Calculations on an inhibitor layer of p-toluidine (bound by toluidine → C7H8N* + ½ H2) on Cu (111), bare (surface cell area 1.48 nm²) with RPBE//r²SCAN+rVV10 (remark: r2SCAN+rVV10 missed its lab check on layers' densities and losses) yield a ΔE per molecule added, θ = 0 → 0.7 nm⁻² of 1.45 eV, a ΔE per molecule added, θ = 0.7 → 1.3 nm⁻² of 1.55 eV, a ΔE per molecule added, θ = 1.3 → 2 nm⁻² of 1.39 eV, a ΔE per molecule added, θ = 2 → 2.7 nm⁻² of 0.95 eV, a ΔE per molecule added, θ = 2.7 → 3.4 nm⁻² of 1.17 eV and a ΔE per molecule added, θ = 3.4 → 4 nm⁻² of 1.99 eV.

With BEEF-vdW on rev-vdW-DF2 geometries, we obtain for an ordered monolayer of the carboxylic acid C11H5F17O2 (R-COOH → RCOO* + H*, R = 1H,1H,2H,2H-perfluorodecyl, H* on a surface anion) on clean α-Al2O3(0001) surface (remark: not checked against measurements; a small difference, which magnifies errors; at one density or more, includes a rearrangement of the surface) a differential reaction energy per molecule from 2.56 to 3.41 molecules/nm² (negative = favorable) of -3.4 eV.

With optB88-vdW on rev-vdW-DF2 geometries, we obtain for an ordered monolayer of the phosphonic acid C6H6F9O3P (R-PO(OH)2 → RPO3H* + H*, R = 1H,1H,2H,2H-perfluorohexyl, H* on a surface anion) on bare m-HfO2(-111) surface (remark: not checked against measurements; a small difference, which magnifies errors; at one density or more, protons moved, so the layer isn't quite the equation's product) a differential reaction energy per molecule from 2.29 to 3.44 molecules/nm² (negative = favorable) of -3.2 eV.

Calculations on an inhibitor layer of 1,2,4-triazole (bound by triazole + OH* → C2H2N3* + H2O) on methylated amorphous SiO2 with 2.8 × 10¹⁴ Si-CH3/cm² and 1.4 × 10¹⁴ OH/cm² (SiOCH model) (surface cell area 1.45 nm²) with HSE06-D3(BJ)//r²SCAN+rVV10 (remark: r2SCAN+rVV10 missed its lab check on layers' densities and losses; another form might fill its gaps; one patch of a glass that a learned potential made; the slab may have a lower form; this layer may not form) yield a ΔE per molecule added, θ = 0 → 0.7 nm⁻² of 0.29 eV and a ΔE per molecule added, θ = 0.7 → 1.4 nm⁻² of 1.58 eV.

Calculations on an ordered monolayer of the phosphonic acid C10H6F17O3P (R-PO(OH)2 → RPO3* + H2, R = 1H,1H,2H,2H-perfluorodecyl) on bare TiN(100) with BEEF-vdW on rev-vdW-DF2 geometries (remark: not checked against measurements; a small difference, which magnifies errors) yield a differential reaction energy per molecule from 2.80 to 3.20 molecules/nm² (negative = favorable) of -3.4 eV and a differential reaction energy per molecule from 3.20 to 3.74 molecules/nm² (negative = favorable) of -2.1 eV.

With BEEF-vdW on rev-vdW-DF2 geometries, we obtain for an ordered monolayer of the sulfonic acid C18H38O3S (R-SO3H → RSO3* + ½ H2, R = octadecyl) on bare (0001)-oriented ruthenium surface (remark: not checked against measurements; a small difference, which magnifies errors) a differential reaction energy per molecule from 3.17 to 3.97 molecules/nm² (negative = favorable) of -3.2 eV and a differential reaction energy per molecule from 3.97 to 4.54 molecules/nm² (negative = favorable) of -1.1 eV.

With optB88-vdW on rev-vdW-DF2 geometries, we obtain for an ordered monolayer of the carboxylic acid C12H24O2 (R-COOH → RCOO* + ½ H2, R = undecyl) on bare (110)-oriented molybdenum surface (remark: not checked against measurements; a small difference, which magnifies errors; at one density or more, a carboxylate has bent over, and binds through its carbon too) a differential reaction energy per molecule from 3.58 to 4.09 molecules/nm² (negative = favorable) of -3.1 eV and a differential reaction energy per molecule from 4.09 to 4.77 molecules/nm² (negative = favorable) of -3.6 eV.